When interstitial B diffusion in cubic Nb (space group Im-3m) is calculated with PBEsol on rescaled r²SCAN geometries (remark: the same calculation in r2SCAN missed its lab check on diffusivities), the 3D migration energy barrier E$_m$ without zero-point correction is 0.89 eV and the energy barrier to diffusion in 3D with zero-point vibrational energy from r2SCAN is 0.85 eV.

When interstitial Br diffusion in cubic RhAl (space group Pm-3m) is calculated with r²SCAN+rVV10 on rescaled r²SCAN geometries (remark: not checked against measurements; the small cell strains the interstitial, raising its energy; the small cell strains the saddle, raising its energy), the 3D migration energy barrier E$_m$ without zero-point correction is 0.71 eV and the energy barrier to diffusion in 3D with zero-point vibrational energy from r2SCAN is 0.70 eV.